Formula	System	Functional	Average length of the Ge–Br bonds [angstrom]	Nearest Br–Br distance between neighbouring molecules [angstrom]
solid GeBr4	molecular crystal, space group Pa-3, 8 formula units per primitive cell	rev-vdW-DF2	2.309	3.82